First-principles data

| compound | symmetry | method | result |
|---|---|---|---|
| cubic RbSnI3 (rubidium tin triiodide) | Pm-3m | B3LYP | computed bandgap energy 1.48 eV |
| rhombohedral CdZnTe2 | R3m | DFT-LDA | min. optical phonon freq. at Γ (imag. as negative) 32.46 1/cm |